Simulation summary

r2SCAN+rVV10 run on Er-substituted polar orthorhombic HfO2 with Er on 6.25% of cation sites and 1.56% of the O sites vacant to compensate it, ε_biax = -2%, (111) film, one Hf30Er2O63 SQS, monodomain, axes: 1 long, 3 along P (P = 0 in fluorite) finished: clamped-ion piezoelectric coefficient e33 = 0.59 C/m², internal-strain contribution to the piezoelectric constant e33 = -2.22 C/m², unrelaxed-ion elastic constant C33 = 468 GPa